isolated neutral B–Sc atom pair, lowest of the calculated electronic states by scalar-relativistic r2SCAN → E(next) − E(lowest) for the electron configurations found at R = 0.1 Å 0.20 eV, E(next) − E(lowest) for the electron configurations found at R = 0.125 Å 0.22 eV, E(next) − E(lowest) for the electron configurations found at R = 0.15 Å 0.24 eV, E(next) − E(lowest) for the electron configurations found at R = 0.2 Å 0.07 eV, E(next) − E(lowest) for the electron configurations found at R = 0.25 Å 0.07 eV, E(next) − E(lowest) for the electron configurations found at R = 0.3 Å 0.24 eV
(0001) surface of β-Si3N4 with NH2 and NH coverages of 6.0 and 6.0 nm⁻², C atom (in C10H24N3W; bonded to 3 H and C; one of 6 alike) of the adsorbed product of the step N-H* + W(NtBu)2(NMe2)2 → N-W(NtBu)2(NMe2)* + HNMe2, at a coverage of 0.67/nm² by r2SCAN ΔSCF on r2SCAN+rVV10 geometries (remark: its lab check passed, but had no case like this; the product may have lower forms) → C 1s core-electron binding energy (CEBE) from the adsorbate-free substrate's vacuum level on a scale anchored to one measured line 289.03 eV
gas-phase reaction RuCpH(CO)2 → RuCpH(CO) + CO by a collision-limit estimate on CCSD(T)//PBE0-D3(BJ) (remark: not checked against measurements) → log₁₀ of the upper-bound high-pressure-limit rate coefficient in s⁻¹ at 200 °C -8.1, log₁₀ of the upper-bound high-pressure-limit rate coefficient in s⁻¹ at 300 °C -3.4, log₁₀ of the upper-bound high-pressure-limit rate coefficient in s⁻¹ at 400 °C -0.2
AlMe3 adsorbed on Si(100)-(2×1), with one NH2 and one H on each dimer, and every NH2 on the same side of the row, coverage 0.85 × 10¹⁴ cm⁻², molecular state by RPA+rSE@PBEsol//r2SCAN+rVV10 (remark: not checked against measurements; counts from the monomer, though the vapour can be largely dimers) → adsorption energy E_ads (negative = exothermic) -1.36 eV
CH3NH(ads) → CH3(ads) + NH(ads) on CoSi2(111) with Si termination by harmonic transition-state theory on optB88-vdW//rev-vdW-DF2 (remark: the same calculation in rev-vdW-DF2 missed its lab check on barriers) → decadic logarithm of the forward rate coefficient in s⁻¹ at 200 °C -10.4, decadic logarithm of the forward rate coefficient in s⁻¹ at 300 °C -6.1, decadic logarithm of the forward rate coefficient in s⁻¹ at 400 °C -3.1, log10 of the reverse reaction rate per site in s⁻¹ at unit coverages and 300 °C -4.4
cubic tantalum (Ta) [Im-3m, no. 229], substitutional gallium impurity by PBEsol + defect scattering theory → dρ_0/dc (c → 0) 5.28 μΩ cm per at.%
gaseous TeCl2, name: tellurium dichloride by ωB97X-D3(BJ) → vibrational zero-point energy 0.058 eV
orthorhombic MoRhP [Pnma, no. 62], r²SCAN geometry, b < a < c setting by HSE06 + Boltzmann transport with a constant mean free path (remark: not checked against measurements) → three-axis-averaged transverse orbital Δρ/ρ(0) at Bℓ = 100 T nm (ℓ the mean free path) 2.8 %, three-axis-averaged transverse orbital Δρ/ρ(0) at Bℓ = 1000 T nm (ℓ the mean free path) 100 %, orbital contribution to the longitudinal magnetoresistance at Bλ = 100 T nm, averaged over x, y and z 1.1 %, orbital contribution to the longitudinal magnetoresistance at Bλ = 1000 T nm, averaged over x, y and z 25 %
iron-doped tetragonal Hf0.5Zr0.5O2 (space group P42/nmc) with Fe on 12.5% of its cation sites and compensating vacancies on 3.12% of its O sites, cell and ions relaxed to zero stress, single Hf14Zr14Fe4O62 SQS cell by hybrid DFT (HSE06) (remark: the same calculation in r2SCAN+rVV10 missed its lab check; the tetragonal cell is distorted, and is tetragonal only on average) → ε_r^S (static, mean) 27.0, lowest principal low-frequency permittivity at constant strain, electronic plus ionic 23.0, intermediate principal static dielectric constant (strain-clamped) 28.7, largest principal static dielectric constant at fixed strain 29.4
tetragonal lead titanate [P4mm, no. 99], zinc dopant on a titanium site, Δμ_i = 0 for all elements, relative to the elemental phases by hybrid DFT (HSE06) (remark: a hybrid suits this metal reservoir poorly; not checked against measurements) → formation energy with the Fermi level at midgap 5.67 eV, favoured charge state with the Fermi energy at the middle of the band gap -2 e, ΔE_f(q = -2) with the Fermi energy at the VBM 8.81 eV
isolated neutral Ga–Sb atom pair, pair energy minus the sum of the isolated-atom energies, lowest state found by scalar-relativistic PBE0 (remark: not checked against measurements) → pair potential V(r) at r = 0.7 Å 750.6 eV, pair potential V(r) at r = 0.8 Å 459.9 eV, pair potential V(r) at r = 0.9 Å 280.3 eV, pair potential V(r) at r = 1 Å 171.3 eV, pair potential V(r) at r = 1.1 Å 106.3 eV, pair potential V(r) at r = 1.2 Å 67.23 eV
gaseous CoCl2(SMe2) by ωB97M-V//PBE0-D3(BJ) → ground-state spin multiplicity 4